Calculated properties

With r2SCAN, we obtain for Ba4Cs2Ge6Hf2N17Sc20 in I4/mmm a ΔEf of -1.60 eV per atom.